Computed values

formula & symmetry & functional & remark & result \\
\hline
GaAl2SbP2 & Cm & LDA & doubtful: it includes the strain energy of another functional's geometry & formation energy from the elements -0.4 eV per atom \\
MoCuNi2 & I4/mmm & GGA-PBEsol & - & B_0 239 GPa \\
TiPtAg & I4mm & HSE06 & without LO-TO splitting & highest Γ-point phonon frequency 245 cm-1 \\
Zr4AuZn3 & P4/mmm & r²SCAN & - & formation energy from the elements -0.4 eV per atom \\